We ran DFT (r2SCAN) on Hf2SnN MAX phase (space group P63/mmc) and found that its shear modulus is 83 GPa and its Young's modulus is 213 GPa.
When orthorhombic CaAl2Si2O7(OH)2·H2O (space group Pna2_1) is calculated with DFT (r2SCAN), the shear modulus is 75 GPa and the Young's modulus is 189 GPa.